First-principles data

cleavage of the Si–O bond by HF in water for the Si(OH)2F-OSi(OH)3 cluster model of SiO2, 1 further explicit water, etchant at 1 mol/L, associative path | r2SCAN-D4/SMD//B3LYP-D4 (remark: this method missed its lab check) | Gibbs energy barrier at 25 °C (largest rise from the reactants or any minimum reached first): 45.5 kJ/mol | log10 of the Eyring rate per bond in s⁻¹ (25 °C, 1 mol/L of etchant): 4.8
GeH2(GeH3)-GeH3 as a germanium cluster model, Ge-Ge bond oxidized by H2O2(aq) with F⁻(aq), 3 further explicit waters, etchant at 1 mol/L, its parts already together, one-step oxidation | r2SCAN-D4/SMD//B3LYP-D4 (remark: this method missed its lab check; another saddle is lower in this method; ωB97M-V's barriers for Ge and SiGe are far above those from measured etch rates) | Gibbs energy barrier at 25 °C (largest rise from the reactants or any minimum reached first): 127.4 kJ/mol | log10 of the Eyring rate per bond in s⁻¹ (25 °C, 1 mol/L of preassociated etchant): -9.5
the aqueous cleavage of the Hf-N bond of HfF3-NH2 (a cluster model of the oxidised surface of a nitride of Hf) by HF2⁻, 3 further explicit waters, etchant at 1 mol/L, a path on which the metal first binds the new group | r2SCAN-D4/SMD//B3LYP-D4 (remark: this method missed its lab check; the metal has fewer neighbors than in many solids, so may react far more easily than its film; the metal may hold too few waters; ωB97M-V's barriers on metals are below measured ones) | Gibbs energy barrier at 25 °C (largest rise from the reactants or any minimum reached first): 44.6 kJ/mol | log10 of the Eyring rate per bond in s⁻¹ (25 °C, 1 mol/L of etchant): 5.0
the aqueous cleavage of the Al-N bond of AlF2(H2O)-NHAl(OH)2(H2O) (a cluster model of AlN) by HCl, 3 further explicit waters, etchant at 1 mol/L, its parts already together, a path on which the metal first binds the new group | PBE0-D3(BJ)/SMD//B3LYP-D4 (remark: this method missed its lab check; the metal has fewer neighbors than in many solids, so may react far more easily than its film; the metal may hold too few waters; ωB97M-V's barriers on metals are below measured ones; forms with a further bridge, which can be much lower, were left out) | Gibbs energy barrier at 25 °C (largest rise from the reactants or any minimum reached first): 63.5 kJ/mol | log10 of the Eyring rate per bond in s⁻¹ (25 °C, 1 mol/L of preassociated etchant): 1.7
cleavage of the Si-N bond in SiF3-N(SiH3)2 (a Si3N4 model cluster) by aqueous F⁻, 6 further explicit waters, etchant at 1 mol/L, an alternative to the lowest path found, associative path | ωB97M-V/C-PCM//B3LYP-D4 (remark: this method missed its lab check; rough, as a constrained structure stands in for a saddle; ωB97M-V's Si-N barriers are far below those from measured etch rates) | Gibbs energy barrier at 25 °C (largest rise from the reactants or any minimum reached first): 51.2 kJ/mol
cleavage of the Ge–O bond by H3PO4 in water for the Ge(SiH3)3-OH cluster model of SiGe, 3 further explicit waters, etchant at 1 mol/L, an alternative to the lowest path found, associative path | r2SCAN-D4/SMD//B3LYP-D4 (remark: this method missed its lab check; rough, as a constrained structure stands in for a saddle) | Gibbs energy barrier at 25 °C (largest rise from the reactants or any minimum reached first): 46.6 kJ/mol
aqueous-phase Si–N bond cleavage by H2O, assisted by H3PO4, at the SiF2-NH linkage of the ring SiF2NH(SiH2NH)3 (cluster model of silicon nitride), 3 further explicit waters, etchant at 1 mol/L, associative path | ωB97M-V/SMD//B3LYP-D4 (remark: this method missed its lab check; ωB97M-V's Si-N barriers are far below those from measured etch rates) | Gibbs energy barrier at 25 °C (largest rise from the reactants or any minimum reached first): 80.3 kJ/mol | log10 of the Eyring rate per bond in s⁻¹ (25 °C, 1 mol/L of etchant): -1.3 | log10 of the second-order Eyring rate constant per bond in L mol⁻¹ s⁻¹ (25 °C, dilute limit): 6.2
rupture of the Si-O bond between SiF3 and OAl(OH)3 in the monoanionic Al silicate cluster by the OH⁻ anion in water, 3 further explicit waters, etchant at 1 mol/L, an alternative to the lowest path found, associative path | r2SCAN-D4/SMD//B3LYP-D4 (remark: this method missed its lab check; continuum solvation is poor at so high a charge; the metal has fewer neighbors than in many solids, so may react far more easily than its film; the metal may hold too few waters; forms with a further bridge, which can be much lower, were left out) | Gibbs energy barrier at 25 °C (largest rise from the reactants or any minimum reached first): 66.6 kJ/mol
aqueous Si-Si bond oxidation reaction SiF3-SiH2SiH3 + H2O2 (cluster model of silicon), 3 further explicit waters, etchant at 1 mol/L, multistep oxidation | PBE0-D3(BJ)/SMD//B3LYP-D4 (remark: this method missed its lab check) | Gibbs energy barrier at 25 °C (largest rise from the reactants or any minimum reached first): 45.1 kJ/mol | log10 of the Eyring rate per bond in s⁻¹ (25 °C, 1 mol/L of etchant): 4.9
aqueous cleavage of the Sn-O bond of Sn(CH3)(OH)2-OSn(OH)2CH3 (a cluster model of a tin-oxo resist) by two HF, 3 further explicit waters, etchant at 1 mol/L, its parts already together, an alternative to the lowest path found, a path on which the metal first binds the new group | ωB97M-V/C-PCM//B3LYP-D4 (remark: this method missed its lab check; the metal has fewer neighbors than in many solids, so may react far more easily than its film; the metal may hold too few waters; ωB97M-V's barriers on metals are below measured ones; forms with a further bridge, which can be much lower, were left out) | Gibbs energy barrier at 25 °C (largest rise from the reactants or any minimum reached first): 46.0 kJ/mol
the aqueous cleavage of the Si-H bond of Si-H on the dimer of a nine-atom cage cut from Si(100) and capped with H (a cluster model of silicon) by NH2O⁻, 3 further explicit waters, etchant at 1 mol/L, an alternative to the lowest path found, associative path | PBE0-D3(BJ)/SMD//B3LYP-D4 (remark: this method missed its lab check) | Gibbs energy barrier at 25 °C (largest rise from the reactants or any minimum reached first): 74.1 kJ/mol
the aqueous cleavage of the Si-O bond of Si(OH)3-OB(OH)2 (a cluster model of borosilicate glass) by H2PO4⁻, 3 further explicit waters, etchant at 1 mol/L, associative path | ωB97M-V/SMD//B3LYP-D4 (remark: this method missed its lab check) | Gibbs energy barrier at 25 °C (largest rise from the reactants or any minimum reached first): 52.8 kJ/mol | log10 of the Eyring rate per bond in s⁻¹ (25 °C, 1 mol/L of etchant): 3.5 | log10 of the second-order Eyring rate constant per bond in L mol⁻¹ s⁻¹ (25 °C, dilute limit): 3.5
the aqueous cleavage of the Si-O bond of Si(OSiH3)(CH3)2-OSiH3 (a cluster model of a low-k organosilicate) by H2F3⁻, 3 further explicit waters, etchant at 1 mol/L, associative path | ωB97M-V/C-PCM//B3LYP-D4 (remark: this method missed its lab check; a lower path may exist) | Gibbs energy barrier at 25 °C (largest rise from the reactants or any minimum reached first): 84.6 kJ/mol | log10 of the Eyring rate per bond in s⁻¹ (25 °C, 1 mol/L of etchant): -2.0
Si–Si bond cleavage in the silicon cluster model SiF3-SiH3 by OH⁻ in the presence of N(CH3)4⁺ in aqueous solution, 3 further explicit waters, etchant at 1 mol/L, its parts already together, associative path | ωB97M-V/SMD//B3LYP-D4 (remark: this method missed its lab check) | Gibbs energy barrier at 25 °C (largest rise from the reactants or any minimum reached first): 75.7 kJ/mol | log10 of the Eyring rate per bond in s⁻¹ (25 °C, 1 mol/L of preassociated etchant): -0.5
rupture of the Si–Si bond in SiF3-SiH3 (a cluster representing silicon) by hydrolysis in aqueous medium with NH3 as promoter, 3 further explicit waters, etchant at 1 mol/L, an alternative to the lowest path found, associative path | PBE0-D3(BJ)/SMD//B3LYP-D4 (remark: this method missed its lab check) | Gibbs energy barrier at 25 °C (largest rise from the reactants or any minimum reached first): 73.9 kJ/mol
H3PO4-assisted attack of water on Si(OH)3-OTi(OH)3 (a cluster representing titanium silicate) that breaks the Si–O bond in aqueous solution, 3 further explicit waters, etchant at 1 mol/L, associative path | ωB97M-V/C-PCM//B3LYP-D4 (remark: this method missed its lab check; the metal has fewer neighbors than in many solids, so may react far more easily than its film; the metal may hold too few waters; forms with a further bridge, which can be much lower, were left out) | Gibbs energy barrier at 25 °C (largest rise from the reactants or any minimum reached first): 77.7 kJ/mol | log10 of the Eyring rate per bond in s⁻¹ (25 °C, 1 mol/L of etchant): -0.8
the aqueous cleavage of the Si-N bond of Si(NHSiH3)3-NH2 (a cluster model of silicon nitride) by water (helped by H2PO4⁻), 3 further explicit waters, etchant at 1 mol/L, an alternative to the lowest path found, associative path | LC-ωPBE-D3(BJ)/SMD//B3LYP-D4 (remark: this method missed its lab check; ωB97M-V's Si-N barriers are far below those from measured etch rates) | Gibbs energy barrier at 25 °C (largest rise from the reactants or any minimum reached first): 50.7 kJ/mol
the aqueous cleavage of the Sn-O bond of Sn(OH)3-OSn(OH)2CH3 (a cluster model of a tin-oxo resist) by HCl, 3 further explicit waters, etchant at 1 mol/L, its parts already together, a path on which the metal first binds the new group | ωB97M-V/SMD//B3LYP-D4 (remark: this method missed its lab check; the metal has fewer neighbors than in many solids, so may react far more easily than its film; the metal may hold too few waters; ωB97M-V's barriers on metals are below measured ones; forms with a further bridge, which can be much lower, were left out) | Gibbs energy barrier at 25 °C (largest rise from the reactants or any minimum reached first): 35.5 kJ/mol | log10 of the Eyring rate per bond in s⁻¹ (25 °C, 1 mol/L of preassociated etchant): 6.6
Si–Ge scission in SiGe by F⁻(aq) with NH4⁺(aq) (cluster model: SiH(GeH3)(OH)-GeH3), 3 further explicit waters, etchant at 1 mol/L, its parts already together, associative path | r2SCAN-D4/SMD//B3LYP-D4 (remark: this method missed its lab check; ωB97M-V's barriers for Ge and SiGe are far above those from measured etch rates) | Gibbs energy barrier at 25 °C (largest rise from the reactants or any minimum reached first): 48.4 kJ/mol | log10 of the Eyring rate per bond in s⁻¹ (25 °C, 1 mol/L of preassociated etchant): 4.3
Si–O bond cleavage in water of the SiON model cluster Si(NH2)3–OSiH3 by two equivalents of HF, 3 further explicit waters, etchant at 1 mol/L, its parts already together, associative path | r2SCAN-D4/SMD//B3LYP-D4 (remark: this method missed its lab check; probably overstates the barrier, as another protonated group would leave first) | Gibbs energy barrier at 25 °C (largest rise from the reactants or any minimum reached first): 71.8 kJ/mol | log10 of the Eyring rate per bond in s⁻¹ (25 °C, 1 mol/L of preassociated etchant): 0.2
the aqueous cleavage of the Ge-O bond of Ge(SiH3)3-OH (a cluster model of SiGe) by OH⁻, 3 further explicit waters, etchant at 1 mol/L, associative path | r2SCAN-D4/SMD//B3LYP-D4 (remark: this method missed its lab check) | Gibbs energy barrier at 25 °C (largest rise from the reactants or any minimum reached first): 26.3 kJ/mol | log10 of the Eyring rate per bond in s⁻¹ (25 °C, 1 mol/L of etchant): 8.2
aqueous NbO(OH)2-ONbO(OH)2 + OH⁻ reaction (Nb–O cleavage, Nb2O5 cluster model), 3 further explicit waters, etchant at 1 mol/L, hydrolysis | r2SCAN-D4/SMD//B3LYP-D4 (remark: this method missed its lab check; rough, as its top isn't a saddle; the metal has fewer neighbors than in many solids, so may react far more easily than its film; the metal may hold too few waters; ωB97M-V's barriers on metals are below measured ones; forms with a further bridge, which can be much lower, were left out) | Gibbs energy barrier at 25 °C (largest rise from the reactants or any minimum reached first): 28.3 kJ/mol | log10 of the Eyring rate per bond in s⁻¹ (25 °C, 1 mol/L of etchant): 7.8
Hf–O bond rupture upon OH⁻ attack on the Hf-silicate model compound Hf(OSiH3)2(OH)-OSiH3 in aqueous media, 3 further explicit waters, etchant at 1 mol/L, hydrolysis | r2SCAN-D4/SMD//B3LYP-D4 (remark: this method missed its lab check; the metal has fewer neighbors than in many solids, so may react far more easily than its film; the metal may hold too few waters; ωB97M-V's barriers on metals are below measured ones; forms with a further bridge, which can be much lower, were left out) | Gibbs energy barrier at 25 °C (largest rise from the reactants or any minimum reached first): 58.8 kJ/mol | log10 of the Eyring rate per bond in s⁻¹ (25 °C, 1 mol/L of etchant): 2.5
Al–O bond rupture upon H2PO4⁻ attack on the Al-silicate model compound Al(OH)2(H2O)-OSi(OH)3 in aqueous media, 3 further explicit waters, etchant at 1 mol/L, an alternative to the lowest path found, a path on which the metal first binds the new group | r2SCAN-D4/SMD//B3LYP-D4 (remark: this method missed its lab check; the metal has fewer neighbors than in many solids, so may react far more easily than its film; the metal may hold too few waters; ωB97M-V's barriers on metals are below measured ones; forms with a further bridge, which can be much lower, were left out) | Gibbs energy barrier at 25 °C (largest rise from the reactants or any minimum reached first): 44.0 kJ/mol